Simulation summary

At the DD-r2SCAN level, Zr replacing Al in AlN (charge-state-specific ground-state geometry) (remark: not checked against measurements) shows an algebraically smallest eigenvalue of P<sub>ij</sub>, the elastic dipole tensor, in the 0 charge state (positive if the crystal expands) of 8.1 eV, a second-largest principal component of the elastic dipole tensor for charge state 0 (positive if the defect expands the lattice) of 14.8 eV and a P<sub>1</sub> in the 0 charge state (elastic dipole principal values ordered P<sub>1</sub> ≥ P<sub>2</sub> ≥ P<sub>3</sub>, positive for dilatation of the crystal) of 18.4 eV.
At the HSE06 level, W replacing In in monoclinic InGaZnO<sub>4</sub> [P2/m] (cation-ordered structure, lowest-energy configuration for each charge state) (remark: the supercell may bias an open shell's anisotropy; not checked against measurements) shows a lowest diagonal component of the elastic dipole tensor in its principal axes, for charge state +1 and a Fermi level at the valence band edge (positive if it swells the crystal) of -5.7 eV, a second-largest principal value of the elastic dipole tensor P<sub>ij</sub> at q = +1 with the Fermi level at the valence band edge (positive sign for expansion) of -1.6 eV and a maximum principal elastic dipole, charge +1, E<sub>F</sub> − E<sub>VBM</sub> = 0 (positive for expansion) of 2.4 eV.
According to HSE06, a vacant P site in GaP (charge-state-specific ground-state geometry) (remark: not checked against measurements) has a lowest diagonal component of the elastic dipole tensor in its principal axes, for charge state -1 and a Fermi level at the valence band edge (positive if it swells the crystal) of -16.5 eV, a second-largest principal value of the elastic dipole tensor P<sub>ij</sub> at q = -1 with the Fermi level at the valence band edge (positive sign for expansion) of -16.5 eV and a maximum principal elastic dipole, charge -1, E<sub>F</sub> − E<sub>VBM</sub> = 0 (positive for expansion) of -0.8 eV.
At the r2SCAN level, a vacant P site in InP (charge-state-specific ground-state geometry) shows a lowest diagonal component of the elastic dipole tensor in its principal axes, for charge state -1 and a Fermi level at the valence band edge (positive if it swells the crystal) of -14.4 eV, a second-largest principal value of the elastic dipole tensor P<sub>ij</sub> at q = -1 with the Fermi level at the valence band edge (positive sign for expansion) of -14.4 eV and a maximum principal elastic dipole, charge -1, E<sub>F</sub> − E<sub>VBM</sub> = 0 (positive for expansion) of -3.3 eV.